pyrite-type RhSe2 (space group Pa-3); BEEF-vdW; μ_spin(Rh) 0.00 Bohr magnetons
tetragonal Heusler Rh₂FeSn; HSEsol; μ_spin(Rh) 0.43 Bohr magnetons; μ_spin(Fe) 3.59 Bohr magnetons
HoRh (space group Pm3̄m); revPBE (remark: 4f moments left out); μ_spin(Rh) 0.00 Bohr magnetons
Rh₂Si (space group Pnma); HSE06; μ_spin(Rh) 0.00 Bohr magnetons
CsCl-type YRh; HSE06; μ_spin(Rh) 0.14 Bohr magnetons
L21 Rh₂MnGe; revTPSS; μ_spin(Rh) 0.00 Bohr magnetons; μ_spin(Mn) 3.54 Bohr magnetons
CsCl-type HfRh; HSE06; μ_spin(Rh) 0.00 Bohr magnetons